First-principles data

We ran ωB97M-V//PBE0-D3(BJ) on the gas-phase reaction Zr(MeCp)(NMe2)3 → Zr(MeCp)H(NMe2)2 + MeN=CH2 (remark: not checked against measurements; the saddle lies below the separated products) and found that its activation enthalpy at 298 K (one step) is 174.4 kJ/mol, its Gibbs energy of activation at 298 K and 1 bar (one step) is 183 kJ/mol, its Gibbs energy of activation at 500 K and 1 bar (one step) is 187 kJ/mol and its Gibbs energy of activation at 700 K and 1 bar (one step) is 190 kJ/mol. We ran r²SCAN-D4//PBE0-D3(BJ) on the gas-phase reaction SiMe(OMe)3 + H2O → SiMe(OH)(OMe)2 + MeOH (remark: not checked against measurements; the barrier from the reactants' complex may be much higher) and found that its activation enthalpy at 298 K (one step, from separated reactants) is 83.1 kJ/mol. We ran r²SCAN-D4//ωB97X-D3(BJ) on the gas-phase reaction Si(CH3)2(N(CH3)2)2 + Si(OCH3)(OSiH3)3 → Si(CH3)2(N(CH3)2)(OSi(OSiH3)3) + N(CH3)3 (second reactant: a molecular model of a methoxy group; surface modeled: silica) (remark: not checked against measurements) and found that its activation enthalpy at 298 K (from separated reactants, singlet path) is 241.5 kJ/mol. We ran PBE0-D3(BJ) on the gas-phase reaction GeH3(NEt2) → GeH4 + EtN=CHMe (remark: not checked against measurements) and found that its activation enthalpy at 298 K (one step) is 299.9 kJ/mol and its activation entropy at 298 K and 1 bar (one step) is 4 J/(mol K). We ran CCSD(T)//PBE0-D3(BJ) on the gas-phase reaction SiH3(NEt2) + H2O → SiH3(OH) + HNEt2 (remark: not checked against measurements; the barrier from the reactants' complex may be much higher) and found that its activation enthalpy at 298 K (one step, from separated reactants) is 67.9 kJ/mol. When the gas-phase reaction Hf(CH3O)(MeCp)2(CH3) + HOSiH2OSiH2OH → Hf(OSiH2OSiH2OH)(CH3O)(MeCp)2 + CH4 (second reactant: a molecular model of a pair of neighbouring silanols; surface modeled: silica) is calculated with PBE0-D3(BJ)//ωB97X-D3(BJ) (remark: not checked against measurements; a proton relay through the neighboring OH wasn't searched, and can be far lower), the activation enthalpy at 298 K (from separated reactants, singlet path) is -1.0 kJ/mol. When the gas-phase reaction CH3CH2SH + Si(OH)(OSiH3)3 → H2O + Si(OSiH3)3(SCH2CH3) (second reactant: a molecular model of a lone silanol; surface modeled: silica) is calculated with ωB97M-V//ωB97X-D3(BJ) (remark: not checked against measurements), the activation enthalpy at 298 K (from separated reactants, singlet path) is 136.0 kJ/mol. We ran CCSD(T)//PBE0-D3(BJ) on the gas-phase reaction SiMe3(NHtBu) → SiMe3(NH2) + Me2C=CH2 (remark: not checked against measurements) and found that its activation enthalpy at 298 K (one step) is 296.6 kJ/mol. We ran CCSD(T)//ωB97M-V on the gas-phase reaction RhCl(PF3)2 + H2 → RhH(PF3)2 + HCl (remark: not checked against measurements; the saddle lies below the separated products; oxidative addition wasn't searched) and found that its activation enthalpy at 298 K (one step, from separated reactants) is 19.2 kJ/mol. We ran ωB97M(2)//PBE0-D3(BJ) on the gas-phase reaction Zr(MeCp)2Me(OMe) + H2O → Zr(MeCp)Me(OH)(OMe) + MeCpH (remark: not checked against measurements; the barrier from the reactants' complex may be much higher) and found that its activation enthalpy at 298 K (one step, from separated reactants) is 94.8 kJ/mol. When the gas-phase reaction HfI4 + SiF(OSiH3)3 → HfFI3 + SiI(OSiH3)3 (second reactant: a molecular model of a fluoride; surface modeled: silica) is calculated with r²SCAN-D4//ωB97X-D3(BJ) (remark: not checked against measurements; another of the model's groups binds in the highest saddle, which may lie too low), the activation enthalpy at 298 K (from separated reactants, singlet path) is 60.6 kJ/mol. We ran r²SCAN-D4//ωB97X-D3(BJ) on the gas-phase protolysis ScCl3 + N2H4 → Sc(NH2NH)Cl2 + HCl (remark: the same calculation in ωB97M-V missed its lab check on activation energies; the saddle lies below the separated products) and found that its activation enthalpy at 298 K (from separated reactants, singlet path) is -23.9 kJ/mol.